rhombohedral Na<sub>2</sub>RuBr<sub>6</sub> (R-3, rhombohedral)
functional: rVV10
DOS within ~0.2 eV of E<sub>F</sub>: 0.592 states/eV per atom
spin polarization around the Fermi energy: -99.70 %
Voigt–Reuss–Hill shear modulus: 8.82 GPa
Young's modulus (Voigt–Reuss–Hill average): 23.08 GPa
C<sub>11</sub>: 34.81 GPa
C<sub>12</sub>: 15.94 GPa